crystal, space group, system, functional, result
GaMo3B3, Imm2, -, DFT-r2SCAN, formation energy -0.28 eV atom⁻¹
K3NbO8, I-42m, "Rb substituting for K (8-fold site), 1 in 12", DFT-r2SCAN, "unit-cell parameter a 6.838 Å; lattice parameter c 7.795 Å; doped-site bond distance d_avg, averaged over the 8 nearest neighbours 2.811 Å; change in cell volume per atom 1.254 %"